Calculated properties

When MoO2(C2H5)Cl* dissociation to MoO2(C2H4)Cl* + H* at the (110) surface of molybdenum is calculated with r²SCAN+rVV10//rev-vdW-DF2 (remark: this method puts whole depositions too far uphill), the ΔE_rxn (species adsorbed separately) is -0.77 eV.

We ran r²SCAN on r²SCAN+rVV10 geometries on a Cl atom (bonded to 3 Ir of the surface) of reacted GaCl3 (split into Cl2Ga (on Ir) and Cl (on Ir)) on bare Ir(111) (coverage 0.98 per nm²) (remark: other products may be lower) and found that its Bader charge on Cl in the ground state is -0.34 e, its Bader charge of Cl with the core hole (hole charge included) is 0.02 e and its Bader electron gain ΔN of the adsorbate in response to core ionization (overestimates the transferred charge) is 0.67.

We ran DD-RSH-CAM on Ga incorporated on the Si sublattice in zinc blende GeSi (remark: this method missed its lab check) and found that its highest stable defect charge state is 0.00 e and its lowest stable charge state q is -1 e.

When an O atom (of a hydroxyl; neighbours Zn at 2.15 Å (which has 3 O), In at 2.18 Å (6 O), In at 2.37 Å (5 O); H at 0.977 Å; 0.98 Å from the defect) at interstitial H (charge -1; as a hydroxyl; nearest metals Ga at 2.4 Å, In at 2.5 Å, Zn at 2.5 Å, In at 2.8 Å and In at 2.8 Å) in InGaZnO4 quenched into the amorphous state at 270 K ps⁻¹ is calculated with DFT (r2SCAN) (remark: such values missed their lab check; a learned potential made the glass; metals trap two of the electrons, and in HSE06 such forms are almost never as stable as charge +1; includes a lasting rearrangement of the glass; the sign means little, as η is near 1), the C_Q (e²qQ/h) of ¹⁷O is 4.36 MHz and the asymmetry parameter of the nuclear quadrupole interaction is 0.96.

When a C atom (in C10H23MoN3; bonded to 3 H and N) of the adsorbed product of the step O-Mo(NtBu)2(NMe2)* + O → O-Mo(NtBu)2(NMeCH2)* + OH (earlier: Mo(NtBu)2(NMe2)2 binds at O-H and loses NMe2 as HNMe2) on silanol-terminated SiO2 (α-cristobalite, (101) face) with 4.9 single ≡Si–OH sites per nm² (areal coverage of 0.61 per square nanometer) is calculated with PBEsol ΔSCF on r²SCAN+rVV10 geometries (remark: not checked against measurements; the product may have lower forms), the core-level C 1s binding-energy shift (relative to C bonded to 3 H and N in gaseous Mo(NtBu)2(NMe2)2) is 0.99 eV.

When the pre-reactive complex of the abstraction ZrF4 + SiH3 → ZrF3 + SiH3F in the gas phase (doublet spin state) is calculated with ωB97X-D3(BJ), the Zr–F distance (bond broken in the reaction) is 1.91 angstrom, the Zr–F Mayer BO (bond cleaved in the reaction) is 0.90, the Si-F internuclear distance for the bond formed in going from reactants to products is 3.28 angstrom and the Mayer bond order of the new Si–F bond made by the reaction is 0.00.

When Al/Sc-terminated Al3Sc(111) with one Al atom 4.9 Å below the surface replaced by S is calculated with BEEF-vdW on rescaled rev-vdW-DF2 geometries (remark: the same calculation in rev-vdW-DF2 missed its lab check on pure metals), the reaction energy for substituting S for Al, consuming H2S(g) and releasing H2(g) and Al(s) is 0.36 eV.

When the reaction HfCpCl3 → Hf(C5H5)Cl2* + Cl* (HfCpCl3 = trichloro(cyclopentadienyl)hafnium) at a full inhibitor layer of butanethiol (bound by BuSH → C4H9* + S* + ½ H2; 2.7 per nm²), less one molecule per cell, on bare W(110) surface (at a gas pressure of 10 Pa, in a 1.48 nm² simulation cell) is calculated with transition-state theory on rev-vdW-DF2//r²SCAN+rVV10 (remark: not checked against measurements; with estimated vibrations), the Arrhenius activation energy Ea with the adsorbed state as initial state, T = 250 °C is 0.36 eV, the log10 of the surface reaction rate constant relative to the adsorbed state, k in s⁻¹, T = 250 °C is 9.7, the log10 of the rate constant of the reverse reaction in s⁻¹ at 250 °C is 9.0 and the base-10 logarithm of the per-site forward rate in s⁻¹ at 250 °C, assuming no reverse reaction is 4.1.

When the conversion of [ZrF4(H2O)4] to [ZrF5(H2O)]⁻ in water by uptake of one F⁻ ion and loss of 3 H2O is calculated with PBE0-D3(BJ)/SMD//B3LYP-D4 with no outer waters (remark: the same calculation in ωB97M-V/SMD missed its lab check; the method's mean absolute error on like measurements is 8.8 log units), the log K for binding at 25 °C is 24.6.

We ran ωB97M-V without VV10//ωB97X-D3(BJ) on gaseous TeBr2 (name: tellurium dibromide) (remark: not checked against measurements) and found that its isotropic static electronic polarizability is 12.7 Å^3.

When gaseous CF3CO (name: trifluoroacetyl radical) is calculated with PBE0-D3(BJ)//ωB97X-D3(BJ), the IP_ad is 8.71 eV.

We ran RPBE + Boltzmann transport with electron-phonon scattering on Heusler LuCu2In (remark: the same calculation in r2SCAN missed its lab check) and found that its phonon-limited electrical resistivity at 295 K is 15.0 micro-ohm cm and its carrier mean free path of the electrons at 295 K, as the ρλ product over the electron-phonon resistivity is 9.17 nm.

We ran optB88-vdW//rev-vdW-DF2 on the reaction Rh(C2H4)2Cp(g) + 18 HCOOH(g) → Rh(s) + 27 CO(g) + 31/2 H2(g) + 9 H2O(g) (remark: this method missed its lab check, putting depositions too far uphill) and found that its reaction energy (electronic) is 26.39 eV, its reaction Gibbs energy at 200 °C with all gaseous species at partial pressures of 1 bar is -0.06 eV, its reaction Gibbs energy at 300 °C with all gaseous species at partial pressures of 1 bar is -4.62 eV and its reaction Gibbs energy at 400 °C with all gaseous species at partial pressures of 1 bar is -9.18 eV.

When interstitial oxygen in amorphous gallium zinc oxide (Ga:Zn = 2:1) (at a site where it rests at charge 0 as a peroxide ion, with O bonded to Ga at 1.86 Å, Ga at 1.92 Å, and O bonded to Ga at 2.04 Å, Zn at 2.11 Å, Fermi level at the conduction band minimum, against ½O2) is calculated with hybrid DFT (HSE06) (remark: a learned potential made the glass; not checked against measurements, and a related check on crystals missed; a single hole may be bound too weakly; one site in one model; a lower form of another sort isn't counted), the defect formation energy E^f[X^q] for q = -1 is -0.32 eV.

We ran LDA on r²SCAN geometries on the SSSF (3,1) on (0001) in SiC (P6_3mc) (polytype 4H, Zhdanov indices towards the silicon face, free hole carrier density 10×10²⁰ cm^-3) (remark: not checked against measurements) and found that its planar fault energy is 16.8 mJ/m².

We ran hybrid DFT (HSE06) on wurtzite AlN with Ga on 4.17% of the cation sites and La on 4.17% of the cation sites (stress-free, one quasi-random Al44Ga2La2N48 cell) (remark: this method missed its lab check) and found that its computed energy band gap (counting any defect levels) is 4.64 eV.

When an O atom (bonded to 2 Ga and 1 Zn; 3.05 Å from the defect) at an O vacancy (charge +2; the missing O was bonded to 1 Ga and 3 Zn; nearest metals Zn at 2.0 Å, Zn at 2.3 Å, Zn at 2.5 Å, Ga at 3.2 Å and Ga at 3.2 Å) in amorphous Ga-Zn oxide (Ga:Zn = 1:1) is calculated with DFT (r2SCAN) (remark: such values missed their lab check; a learned potential made the glass; includes a lasting rearrangement of the glass), the C_Q (e²qQ/h) of ¹⁷O is 5.15 MHz and the asymmetry parameter of the nuclear quadrupole interaction is 0.46.

When the reaction Si-O + H2S → Si-SH + H-O of one molecule with one Si-O bond in organosilicate glass (SiCOH) with two methyl groups to three Si (modelled as Si27C18O45H54) (at one 1.63 Å bond picked for a low transition state, with the attacked Si bonded to 3 O and 1 C, and the leaving O to 2 Si at an angle of 140° to the bond) is calculated with PBE0-D3(BJ) on r²SCAN+rVV10 geometries (remark: not checked against measurements; the glass is a bond-switching model), the energy of the molecular precursor state relative to the gas-phase molecule plus the empty glass is -0.42 eV.

We ran r²SCAN+rVV10//rev-vdW-DF2 on the (011) HfSi surface (Pnma) (outer planes as cut: Hf2/Hf2/Si2/Si2 at depths of 0.0/0.8/1.6/2.2 Å, axes: 6.9 × 3.8 × 5.2 Å) (remark: not checked against measurements) and found that its WF is 4.01 eV.

We ran r²SCAN ΔSCF on HSE06 geometries on a Si atom (bonded to 4 Si at 2.35 to 2.36 Å; 8.1 Å into the Si from the interface) in a stack of pseudomorphic GaP on Si(001) (remark: atoms' shifts narrowly missed their lab check; one small model of the interface; the frozen core made Si's shifts 12% too large in test molecules) and found that its ΔEB(Si 2p) referenced to the average line position inside the silicon is 0.00 eV.

When a free-standing [100] nanowire (d = 1.05 nm) of NiSi2 (Fm-3m) (Ni12Si24 per period, 36 atoms in total) is calculated with PBEsol on rescaled r²SCAN geometries (remark: not checked against measurements), the E − E_bulk per atom at 0 K is 0.500 eV/atom and the effective surface energy γ_eff at 0 K (excess energy per nominal area) is 1.61 J m⁻².

We ran RPBE//rev-vdW-DF2 on the elementary step *HF → *F + *H on Cu(111) and found that its activation energy from the adsorbed reactant is 1.07 eV and its apparent activation barrier, referenced to the gas-phase reactant is 1.05 eV.

When the aqueous cleavage of the Si-H bond of SiH(GeH3)2-H (a cluster model of SiGe) by F⁻ (3 further explicit waters, etchant at 1 mol/L, associative path) is calculated with LC-ωPBE-D3(BJ)/SMD//B3LYP-D4 (remark: this method missed its lab check; the change with temperature is unreliable), the lg(k/s⁻¹) per bond from Eyring theory at 80 °C and c(etchant) = 1 mol/L is -7.5.

We ran r²SCAN-D4//ωB97X-D3(BJ) on gaseous CH2ClI (name: chloroiodomethane) (remark: not checked against measurements) and found that its AEA to a weakly bound anionic complex of fragments is 1.35 eV and its VDE (fragmented anion, loosely held together) is 3.13 eV.